N vacancy near the Si3N4/polar-GaN interfaces, 1.4 Å deep in GaN, interface 1, Ga-face (0001) GaN/Si3N4 by TASK (remark: one site in one model; the same calculation in HSE06 missed its lab check) -> energy of the +1/0 transition level relative to the valence-band edge of GaN 2.60 eV
near-interface interstitial H atom in the SiO2-on-GaN(1-100) stack, 3.5 Å from interface 2 in a-SiO2, bonded to 1 O for q = +1 and to 1 Si for q = -1 by r2SCAN meta-GGA (remark: one site in one model; one charge is only metastable; its depth differs with its charge; the same calculation in HSE06 missed its lab check) -> energy of the +1/0 transition level relative to the valence-band edge of GaN 3.89 eV
near-interface interstitial O atom in the Al2SiO5-on-GaN(0001) stack, 1.3 Å into the GaN from interface 2, the N face, (000-1), of GaN against Al2SiO5, bonded to 4 Ga at charge +2, bonded to 3 Ga at charge -2 by HISS (remark: one site in one model; includes a wider rearrangement of the stack; the defect moves or rebonds away from this site; its depth differs with its charge; the same calculation in HSE06 missed its lab check) -> energy of the +2/0 transition level relative to the valence-band edge of GaN 1.74 eV
a Ga vacancy with added 2 H near the interface of pseudomorphic Al0.25Ga0.75N on GaN(0001), 4.2 Å into the Al0.25Ga0.75N from interface 1, the Ga face, (0001), of GaN against Al0.25Ga0.75N by HISS (remark: one site in one model; the same calculation in HSE06 missed its lab check) -> energy of the 0/-1 transition level relative to the valence-band edge of GaN 1.63 eV
O on N's site near the interface of Al2O3 on GaN(0001), 0.9 Å into the GaN from interface 1, the Ga face, (0001), of GaN against Al2O3 by TASK (remark: one site in one model; a metastable level in HSE06; the same calculation in HSE06 missed its lab check) -> energy of the 0/-1 transition level relative to the valence-band edge of GaN 2.25 eV
oxygen vacancy near the HfO2/GaN(0001) interface, interface 1, GaN (0001) (Ga face)/amorphous HfO2, d = 3.7 Å into the HfO2, site bonded to 3 Hf atoms by HSE06 hybrid DFT (remark: one site in one model; one charge is only metastable; the glass itself may hold the carrier; includes a wider rearrangement of the stack; not converged with the cell's size; a lower structure may be missing; this method missed its lab check) -> energy of the +2/+1 transition level relative to the valence-band edge of GaN 3.71 eV, (+2/+1) charge transition level below the CBM of GaN -0.50 eV, thermodynamic charge-state transition energy (+2/+1) measured from the valence band top of amorphous HfO2 4.58 eV, (+2/+1) charge transition level below the CBM of amorphous HfO2 0.97 eV
V_Ga close to the coherent Al0.5Ga0.5N/GaN(0001) heterointerface, Al0.5Ga0.5N strained to GaN, GaN (000-1) N-face against Al0.5Ga0.5N, interface 2, 1.0 Å into Al0.5Ga0.5N, site bonded to 4 N by HISS (remark: one site in one model; the defect moves or rebonds away from this site; the same calculation in HSE06 missed its lab check) -> energy of the +4/+3 transition level relative to the valence-band edge of GaN 0.38 eV, energy of the +3/0 transition level relative to the valence-band edge of GaN 0.86 eV